| Formula | Space group | System | Method | Remark | Result |
|---|---|---|---|---|---|
| PdZnAs | F4̄3m, No. 216 | - | DFT (r2SCAN) | - | average DOS within approximately ±0.4 eV of the Fermi level 0.339 states/eV per atom; Γ-point frequency of the computational cell's topmost phonon branch 194.1 cm-1 |
| Sr₂Ca₂Ru₄SiGe₃ | I4mm, No. 107 | +2.4% equibiaxial strain in (001), other strain components zero | DFT (r2SCAN) | - | average DOS within approximately ±0.4 eV of the Fermi level 0.359 states/eV per atom; strain energy 16.01 meV atom⁻¹; average of the two in-plane principal stresses (tension taken as positive) 4.763 GPa |
| La₂W₄SiGe₃C₂ | I4mm, No. 107 | uniaxially strained by +1.6% along [110] | DFT (PBEsol) | - | average DOS within approximately ±0.4 eV of the Fermi level 0.453 states/eV per atom; strain energy 4.877 meV atom⁻¹; uniaxial tensile stress (negative in compression) 5.882 GPa |
| CuNb2S5O | P1 | - | PBEsol+SOC | - | average DOS within approximately ±0.4 eV of the Fermi level 0.290 states/eV per atom |
| germanium ditelluride | I4/mcm, No. 140 | - | rMS-RPBEl | doubtful | average DOS within approximately ±0.4 eV of the Fermi level 0.337 states/eV per atom |
| NiPtPd8Bi2 | C2/m | - | vdW-DF3-opt2 | - | average DOS within approximately ±0.4 eV of the Fermi level 0.898 states/eV per atom |
| Y2MnV3Al4C2 | Fmmm | - | AM05 | not the ground state | average DOS within approximately ±0.4 eV of the Fermi level 0.671 states/eV per atom; spin polarization ratio near the Fermi energy -0.06 %; largest atomic spin magnetic moment 1.673 Bohr magnetons |
| TiSn₃S₆Te₂ | P3m1, No. 156 | ε = -4.5% along [112̄0], all other strain components zero | mTASK | - | average DOS within approximately ±0.4 eV of the Fermi level 0.213 states/eV per atom |